First-principles data

crystal; space group; case; method; remark; core-level O 1s binding-energy shift (relative to the same site in the perfect crystal) [eV]; core-level O 1s binding-energy shift (relative to the mean over O's sites in the perfect crystal) [eV]
monoclinic HfO2; P2_1/c, no. 14; substitutional Y impurity at the Hf site neighboring a substitutional Nb impurity at the Hf site, charge 0, atom: O with 1 Nb at 1.89 Å, 1 Hf at 2.17 Å and 1 Y at 2.24 Å, 1.9 Å from the defect; PBEsol ΔSCF on r2SCAN geometries; such values missed their lab check; 0.15; -0.09